DFT results

When a Br_Se center in a sheet of NbSSe (dopant: Br, 25%) is calculated with PBEsol (remark: doubtful), the work function is 5.78 eV.